TiPd5Sn (P4/mmm) was studied in DFT (r2SCAN), where its imaginary dielectric function ε2 (interband only) at 0.5 eV equals 12, its imaginary dielectric function ε2 (interband only) at 0.75 eV equals 34, its imaginary dielectric function ε2 (interband only) at 1 eV equals 38, its imaginary dielectric function ε2 (interband only) at 1.25 eV equals 36, its imaginary dielectric function ε2 (interband only) at 1.5 eV equals 40 and its imaginary dielectric function ε2 (interband only) at 2 eV equals 46.

ScNbGaC (P-6m2) was studied in DFT (r2SCAN), where its imaginary dielectric function ε2 (interband only) at 3 eV equals 12 and its imaginary dielectric function ε2 (interband only) at 5 eV equals 9.2.

Ca2NiRuGe2 (P-4m2) was studied in DFT (r2SCAN), where its imaginary dielectric function ε2 (interband only) at 0.5 eV equals 26, its imaginary dielectric function ε2 (interband only) at 0.75 eV equals 21, its imaginary dielectric function ε2 (interband only) at 1 eV equals 26, its imaginary dielectric function ε2 (interband only) at 1.25 eV equals 22, its imaginary dielectric function ε2 (interband only) at 1.5 eV equals 25 and its imaginary dielectric function ε2 (interband only) at 2 eV equals 14.

Within DFT (r2SCAN), NiPdCuGa (I-4m2) is found to have an incompressibility of 181 GPa.

Within DFT (r2SCAN), Sc4CoAl3 (P4/mmm) is found to have an avg. Bader charge (Sc) of 1.34 e, an avg. Bader charge (Co) of -1.59 e and an avg. Bader charge (Al) of -1.25 e.

Within DFT (r2SCAN), double perovskite LiSr2ReO6 (Fm-3m) is found to have a me* of 1.00 m₀.

Pb2Cu3O2(NO3)2(SeO3)2 (Cmc21) was studied in r2SCAN+U+rVV10, where its magnitude of the spin contribution to the copper magnetic moment in the presence of SOC equals 0.67 μB and its total spin magnetization with SOC equals 2.99 μB per formula unit.

Pd5Pt3 (R-3m) was studied in DFT (r2SCAN), where its 400–700 nm absorption cross section per volume of a sphere in water in the small-particle limit equals 12 μm²/μm³ and its 700–1350 nm absorption cross section per volume of a sphere in water in the small-particle limit equals 2.1 μm²/μm³.

C13H13N3OS (P21) was studied in r2SCAN+rVV10, where its C 2p PDOS per atom integrated over occupied states equals 2.7, its barycentre of the filled part of the C 2p band referenced to the valence band edge Ev equals -5.34 eV, its H 1s PDOS per atom integrated over occupied states equals 0.6, its barycentre of the filled part of the H 1s band referenced to the valence band edge Ev equals -6.53 eV, its O 2p PDOS per atom integrated over occupied states equals 4.5 and its barycentre of the filled part of the O 2p band referenced to the valence band edge Ev equals -5.40 eV.

cadmium metavanadate (CdV2O6) (C2/m) was studied in DFT (r2SCAN), where its incompressibility equals 39 GPa.

Within DFT (r2SCAN), LaAcCu2Ge2 (P-3m1) is found to have a ΔEf of -0.71 eV per atom.

Within DFT (r2SCAN), La2Rh3CuP4 (P-4m2) is found to have an incompressibility of 146 GPa.

Within DFT (r2SCAN), Sr2ScRhO6 (Fm-3m) is found to have a site-averaged Rh spin moment (incl. induced contributions) of 1.99 μB.

Hf3Ni3Bi4 (I-43d) was studied in DFT (r2SCAN), where its Bi 6p PDOS per atom integrated over occupied states equals 3.6 and its barycentre of the filled part of the Bi 6p band referenced to the valence band edge Ev equals -3.38 eV.

MgCdO2 (I-42d) was studied in r2SCAN + spin-orbit coupling, where its magnitude of the valence-band spin splitting equals 0.00 meV and its conduction-band spin splitting equals 0.00 meV.

Er5Au2Sb (I4/mcm) was studied in DFT (r2SCAN), where its cell volume per atom equals 25.4 A^3/atom.

Within r2SCAN+rVV10, Ba2AlS4 (P-1) is found to have an electron effective mass me* along the a direction of 0.33 m₀, a conduction-band effective mass at 6° to the b direction of 7.0 m₀ and an electron effective mass at 6° from the normal to the ab plane of 12 m₀.

Within r2SCAN+rVV10, Tl2SrNb2O7 (C2/m) is found to have an electron density-of-states effective mass of 1.3 m₀, a Nc at room temperature of 3.9e+19 cm^-3, a spacing of the two lowest CBs of 0.09 eV, an effective hole mass of 1.1 m₀, a hole DOS mass mdh of 1.7 m₀ and a 300 K effective density of valence-band states NV of 5.8e+19 cm^-3.

Within DFT (r2SCAN), K2CaTiO4 (Pmn21) is found to have a ΔEf of -2.71 eV per atom.

Within DFT (r2SCAN), Y3TiO5(OH)3 (P21/m) is found to have a shortest O–H bond length of 0.97 Å, a shortest Ti–O bond length of 1.78 Å and a shortest Y–O bond length of 2.22 Å.

ZnCo3F8 (C222) was studied in r2SCAN+U, where its c-axis electron effective mass equals 6.9 m₀, its effective electron mass in the b direction equals 7.0 m₀ and its electron effective mass me* along the a direction equals 8.6 m₀.

Within DFT (r2SCAN), TiPd2Pt (P4/mmm) (remark: metallic, and in good metals electrons carry most of the heat) is found to have an electronic thermal conductivity κe at room temperature estimated using the Wiedemann-Franz law of 65 W m-1 K-1, a ratio of bulk modulus to shear modulus of 2.09, a longitudinal wave velocity of 5.30 km s⁻¹, a vt of 2.87 km s⁻¹, a Debye sound velocity vD of 3.20 km s⁻¹, a Debye characteristic temperature of 388 K and a minimum lattice thermal conductivity κ_min of 1.0 W m-1 K-1.

Within r2SCAN+U, Ca2W3O8 (Cm) is found to have an incompressibility of 147 GPa.

SrPd6Al12 (R-3m) was studied in DFT (r2SCAN), where its Pd 4d PDOS per atom integrated over occupied states equals 9.3, its mean energy of the filled palladium 4d states measured from the Fermi level equals -4.49 eV, its Al 3p PDOS per atom integrated over occupied states equals 2.2 and its mean energy of the filled aluminum 3p states measured from the Fermi level equals -3.74 eV.